Simulation summary

r²SCAN predicts that MnNa2S4Tl3 [#1] has a theoretical electronic band gap of 0.17 eV. r²SCAN gives CuMg3NaSe4 [#25] a theoretical direct gap Eg^dir of 1.64 eV. r2SCAN+rVV10 gives KFeCl4 [F-43m] a ΔHf of -1.43 eV atom⁻¹. HSE06 gives GeISbSe2 [#12] a theoretical electronic band gap of 0.83 eV. r2SCAN+U gives Ca2FeO6Sb [#11] a largest local moment of 3.96 μB, a Js of 0.00 T and a ferromagnetic stabilization energy relative to the lowest competing magnetic order of -100 meV per magnetic atom. r²SCAN gives BSeZr2 [#166] (ISPIN = 1) an average volume per atom of 17.6 Å³/atom. r²SCAN gives F2O11Te4 [#5] a mass per unit volume of 6.20 g/cm^3, an energy relative to competing phases of 37 meV/atom and a crystal binding energy relative to isolated atoms of 3.54 eV atom⁻¹. r²SCAN gives CuFe4Na3O8 [#1] a mass per unit volume of 3.92 g/cm^3, an energy relative to competing phases of 32 meV/atom and a crystal binding energy relative to isolated atoms of 4.66 eV atom⁻¹. r²SCAN gives Ce3N6Ta2 [#139] an average volume per atom of 14.6 Å³/atom. GGA-PBEsol predicts that Li4S4Sn [#23] has a ΔHf of -1.06 eV atom⁻¹. r²SCAN gives Cu2In2S4Ti [#132] an average volume per atom of 21.9 Å³/atom. HSE06 predicts that LiSrVO4 [I-4] has a theoretical electronic band gap of 5.27 eV. r2SCAN+U gives Mn2VO6 [P42/mnm] a largest local moment of 2.72 μB, a Js of 0.95 T and a ferromagnetic stabilization energy relative to the lowest competing magnetic order of 15.6 meV per magnetic atom. HSE06 gives B3As [R3] a theoretical electronic band gap of 2.38 eV. GGA-PBE gives C2Cr3Ga2Mn3 [#166] a mass per unit volume of 7.01 g/cm^3, an energy relative to competing phases of 70 meV/atom, a crystal binding energy relative to isolated atoms of 4.55 eV atom⁻¹ and a Fermi-level density of states of 0.92 per eV per atom. r2SCAN+rVV10 predicts that CsHgS3Y [#63] has a mass per unit volume of 5.11 g/cm^3, an energy relative to competing phases of 2 meV/atom and a crystal binding energy relative to isolated atoms of 4.05 eV atom⁻¹. DD-r2SCANH with spin-orbit coupling predicts that LaN5Y4 [#166] has a theoretical electronic band gap of 1.02 eV. GGA-PBE gives C2CoSc [#129] a theoretical electronic band gap of 0.00 eV. r2SCANh gives Al2CuN4Nb [#82] an average volume per atom of 11.4 Å³/atom. r2SCAN+rVV10 predicts that Mo(OH)3 [P-6] has a ΔHf of -1.24 eV atom⁻¹. r2SCAN+rVV10 gives Bi2CdO6 [#162] a K0 of 113 GPa. r²SCAN gives Ti2MnCo2Sb3 [P31] a ΔHf of -0.40 eV atom⁻¹. r2SCAN+U+rVV10 predicts that CsCrBr3 [P4/mbm] has a net magnetic moment μ of 0.80 μ_B/atom. r2SCAN+rVV10 gives As2AuCuSr2 [#59] a net magnetic moment μ of 0.00 μ_B/atom. r2SCAN+U predicts that F8LiSrW [#82] has a net magnetic moment μ of 0.09 μ_B/atom. r²SCAN predicts that Be11SiB2C4 [P-4m2] has a ΔHf of -0.16 eV atom⁻¹. r2SCAN+rVV10 with independent particles and HSE06's gap, at long wavelengths gives AuCl3Rb [#139] (gap: HSE06, wavelength: 589, thickness: 500) a zero-frequency IPA refractive index n(0) of 3.37 and an independent-particle birefringence Δn in the long-wavelength limit of 1.894. GGA-PBE gives B2 AlRu [#221] a ΔHf of -0.64 eV atom⁻¹. Measurements on it find a formation enthalpy of -120 kJ/mol. GGA-PBE predicts that Cr2K3NaO10 [#12] (ISPIN = 1) has a mass per unit volume of 2.59 g/cm^3 and a crystal binding energy relative to isolated atoms of 4.31 eV atom⁻¹. HSE06 predicts that LiLaTeF2 [R-3m] has a net magnetic moment μ of 0.00 μ_B/atom. r²SCAN gives CrF4Li2 [#12] a ΔHf of -2.95 eV atom⁻¹. HSE06 predicts that AgF4Lu [#143] has a ΔHf of -3.17 eV atom⁻¹.